First-principles data

LAK predicts that tetragonal PtCu$_{2}$Al$_{3}$ [P4/mmm, tetragonal] has an average DOS within approximately ±0.2 eV of the Fermi level of 0.229 states/eV per atom.

PBEsol predicts that trigonal WSn$_{4}$C$_{5}$ [P3m1, trigonal] has an average DOS within approximately ±0.2 eV of the Fermi level of 0.230 states/eV per atom.

PBEsol gives monoclinic Pb$_{3}$ZrTi$_{2}$O$_{9}$ [Pm, monoclinic] (uniaxial [001] strain of +2.4%) (remark: doubtful) an electron effective mass of 1.62 m_0.

HSE06 predicts that tetragonal LaNd$_{2}$SnO [P4/mmm, tetragonal] ((001) biaxial strain, ε$_{∥}$ = +2%, ε$_{⊥}$ = 0) (remark: doubtful: the run may have ended in a false, metastable or unconverged electronic or spin state) has an average DOS within approximately ±0.2 eV of the Fermi level of 0.793 states/eV per atom, a spin polarization ratio near the Fermi energy of 45.81 %, a largest local spin magnetic moment μ$_{spin}$ of 3.197 μ_B and a strain energy of 56.46 meV per atom.

r²SCAN predicts that rhombohedral VMnCo$_{4}$Ga$_{2}$ [R$\bar{3}$m, rhombohedral] (R$\bar{3}$m chemical order, 100% hetero-pairs) has an average volume per atom of 11.6 A^3/atom.

r²SCAN predicts that triclinic Na$_{4}$Al$_{4}$As$_{3}$P [P1, triclinic] has a ΔE$_{f}$ of -0.57 eV per atom.

SevenNet-0 (machine-learned potential) gives MnCo3Pt2Ni2 [P-4m2] (at 4 GPa) an average volume per atom of 12.0 A^3/atom.

PBEsol gives orthorhombic Mn$_{3}$Ni$_{5}$ [Cmmm, orthorhombic] (uniaxial [010] strain of -1%) an a of 6.733 Å, a b of 7.247 Å, a c of 3.693 Å, a crystallographic density D$_{x}$ of 8.446 g cm⁻³, an avg. NN distance r$_{NN}$ of 2.447 Å and a shortest bond length from Ni to its first coordination sphere of 2.429 Å.

PBEsol gives monoclinic Na$_{4}$Y$_{2}$ScInS$_{8}$ [C2/m, monoclinic] a calculated smallest direct gap of 1.131 eV.

PBEsol gives monoclinic ZnTa$_{2}$O$_{6}$ [C2, monoclinic] (under biaxial strain of -1.2% in the (001) plane) (remark: doubtful) a hole effective mass m$_{h}$* harmonically averaged over directions of 1.982 m_0.

HISS predicts that HfNi6Zn [P-6m2] has a net magnetization of 0.23 μB per atom.

HSE12s predicts that tetragonal NaCuHgSiS$_{4}$ [I$\bar{4}$, tetragonal] has an average volume per atom of 21.7 A^3/atom.

vdW-DF2 predicts that LaV2O6 [C2/m] (+3% biaxial strain in the (010) plane, other dimensions held) has a largest local spin magnetic moment μ$_{spin}$ of 0.506 μ_B, a strain energy of 6.593 meV per atom and an average of the two in-plane principal stresses (tension taken as positive) of 2.373 GPa.

PBEsol gives Fe7Al [I4/mmm] a lowest optical phonon frequency at Γ (imaginary shown as negative) of 186.0 cm-1.

r2SCAN+rVV10 gives trigonal MoNbSeTe$_{3}$ [P3m1, trigonal] (fixed MoVSeTe$_{3}$ cell) a net magnetization of 0.14 μB per atom.

r²SCAN predicts that SrAu2O2 [I41/amd] has an electron effective mass of 0.16 m_0.

MS-B86bl predicts that tetragonal NaCaIrH$_{6}$ [P4/nmm, tetragonal] (under biaxial strain of +0.8% in the (001) plane) has a strain energy of 0.275 meV per atom and an average of the two in-plane principal stresses (tension taken as positive) of 0.624 GPa.

r2SCAN+rVV10 gives PdTa2Te5Se [Cm] a mean bond length between the Pd site and its 4 nearest neighbours of 2.629 Å.

HSE06 gives tetragonal AgHg$_{5}$Cu [I4mm, tetragonal] a ΔE$_{f}$ of 0.07 eV per atom.

PBEsol predicts that tetragonal Mg$_{2}$Ta$_{2}$Sc [I4/mmm, tetragonal] has an average volume per atom of 19.6 A^3/atom.

r²SCAN gives orthorhombic Ni$_{2}$MnFe [Pmmm, orthorhombic] (remark: doubtful: it includes the strain energy of another functional's geometry) a ΔE$_{f}$ of -0.05 eV per atom.

r2SCAN+D3(BJ) gives triclinic C$_{14}$H$_{12}$N$_{2}$O$_{4}$ [P$\bar{1}$, triclinic] (remark: without LO-TO splitting) a top zone-centre optical mode of 3231 cm-1.

MS0 gives MgZrAu [P-62m] (remark: doubtful: it relaxed to a cell whose proportions differ from the given one's by over 8%) an average DOS within approximately ±0.2 eV of the Fermi level of 0.835 states/eV per atom.

LDA (VWN) predicts that cubic ZrCu$_{3}$S$_{4}$ [P$\bar{4}$3m, cubic] (under biaxial strain of -1.5% in the (001) plane) has an average DOS within approximately ±0.2 eV of the Fermi level of 0.987 states/eV per atom.

HISS gives trigonal Nb$_{2}$Ta$_{3}$Mo$_{4}$ [P$\bar{3}$m1, trigonal] (fixed Nb$_{2}$W$_{3}$Mo$_{4}$ cell) a calculated band gap of 0.00 eV.

AM05 gives Ta2NbWCo8 [P-4m2] (remark: doubtful: it includes the strain energy of another functional's geometry) a ΔE$_{f}$ of -0.18 eV per atom.

r²SCAN gives rhombohedral BeMg$_{3}$S$_{2}$Se$_{2}$ [R3m, rhombohedral] an average volume per atom of 22.2 A^3/atom.

PBEsol gives HfMoW₂Si₄ [Pmmm, #47] an average DOS within approximately ±0.2 eV of the Fermi level of 0.545 states/eV per atom.

PBEsol gives cubic Ti$_{2}$Ru$_{6}$C [Fm$\bar{3}$m, cubic] (remark: doubtful: two programs disagree under PBEsol) an index of refraction at 589 nm of 5.379, an optical constant k at λ = 589 nm of 4.031 and an optical constant k at λ = 193 nm of 2.365.

r²SCAN predicts that monoclinic RuFeP$_{4}$ [P2/m, monoclinic] (under biaxial strain of -1% in the (001) plane) has an average volume per atom of 13.4 A^3/atom.

HSE06 gives cubic Zr$_{2}$Pt$_{6}$B [Fm$\bar{3}$m, cubic] (fixed V$_{2}$Pt$_{6}$B cell) a calculated band gap of 0.00 eV.

r²SCAN predicts that ZrTa2Si2 [P4/mbm] has an average volume per atom of 16.5 A^3/atom.